First-principles data

FeCoS2 in P-4m2 by PBEsol+SOC (remark: doubtful: it includes the strain energy of another functional's geometry) → energy of mixing from FeS and CoS in the P4/nmm structure -44.41 meV/atom